Simulation summary

[r2SCAN] barium yttrium oxide (Pnma): total magnetic moment per atom = 0.00 μ_B/atom
[r2SCAN] LaOsGe3 (I4mm): total magnetic moment per atom = 0.00 μ_B/atom
[r2SCAN] RaRh2Si2 (I4/mmm): total magnetic moment per atom = 0.00 μ_B/atom
[r2SCAN] Lu2(BO3)F3 (R32): total magnetic moment per atom = 0.00 μ_B/atom